Computed values

With GGA-PBEsol, we obtain for the neutral oxygen interstitial (O$_{i}$) in ordered Ga$_{0.2}$Al$_{0.8}$As$_{0.6}$Sb$_{0.4}$ (space group I-4m2, No. 119) (calculated in a cell of 30 atoms) a calculated maximum gap around the Fermi energy of 0.664 eV and a calculated gap between the highest occupied and lowest unoccupied levels of 0.664 eV.

Calculations on Sn substituting for In (site 3 of 3) in In3AlP2Sb2 (space group Pm) (1 in 12) with r²SCAN yield an a of 6.055 angstrom, a unit-cell edge length b of 4.310 angstrom, a c-axis lattice parameter of 8.785 angstrom, an average distance from the dopant site to its 4 nearest neighbors of 2.778 angstrom and a relative change in mean atomic volume of 0.649 %.

With HSE, we obtain for BaSrAu2AsP (space group C2221) an E$_{form}$ of -0.88 eV per atom.

Calculations on NbTa$_{3}$BaO$_{6}$ (space group Pmmm, No. 47) with GGA-PBEsol yield an atomic volume of 12.8 A^3/atom.

With HSE12, we obtain for the (010) surface of Ga$_{2}$In$_{2}$La$_{3}$ (space group C2/m, No. 12) (slab thickness = 10.4 Å) (remark: doubtful: it includes the strain energy of another functional's geometry) a surface formation energy of 0.98 J m-2.

With optPBE-vdW, we obtain for SnSb4Se7 (space group P-3m1) a calculated gap between the highest occupied and lowest unoccupied levels of 0.096 eV.

Calculations on Zn$_{3}$Cd$_{2}$MgS$_{6}$ (space group P31m, No. 157) with LDA yield a directionally averaged hole effective mass (harmonic mean) of 0.439 m_0.

With r²SCAN, we obtain for Lu4Sc2Zn5Si (space group Cm) an E$_{form}$ of -0.44 eV per atom.

Calculations on the (100) surface of CsTaSBr4 (space group C2) (5.6 Å film) with r²SCAN yield an ionization potential (IP) of 6.93 eV.

Calculations on the (11-20) surface of SnAu$_{2}$Sb (space group R-3m, No. 166) (slab thickness = 4.1 Å) with HSE yield a work function φ of 4.29 eV.

Calculations on a tungsten-for-copper substitution (WCu) in CuSrO$_{2}$ (space group Cmcm, No. 63) (dopant: W, 25%) with r²SCAN yield a density of states within about 0.4 eV of the Fermi energy of 0.189 states/eV per atom.

Calculations on ordered BaIn$_{2.5}$Ga$_{1.5}$ (space group P-4m2, No. 115) with r²SCAN yield a volumetric mass density of 6.457 g/cm^3, an average nearest-neighbor distance of 2.969 angstrom, an a of 4.826 angstrom, a c-axis lattice parameter of 11.68 angstrom and a Ga–neighbour distance averaged over the 4 closest atoms of 2.772 angstrom.

With WC, we obtain for the (11-20) surface of GaAgV$_{4}$C$_{2}$ (space group P-6m2, No. 187) (slab thickness = 5.8 Å) (remark: doubtful: it includes the strain energy of another functional's geometry) a surface formation energy of 2.95 J m-2.

With AM05, we obtain for the (11-20) surface of BiAuPd$_{4}$Mg$_{2}$ (space group R-3m, No. 166) (slab thickness = 11.3 Å) a density of states within about 0.2 eV of the Fermi energy of 0.452 states/eV per atom.

With r2SCAN-L, we obtain for Hf5In (space group P4/mmm) a density of states within about 0.2 eV of the Fermi energy of 1.087 states/eV per atom.

Calculations on a zinc-for-cobalt substitution (ZnCo) in Pt$_{3}$Co (space group Pm-3m, No. 221) (1/8 substitution) with HSE12s (remark: doubtful) yield a total spin moment m$_{s}$ of the cell of 25.65 Bohr magnetons.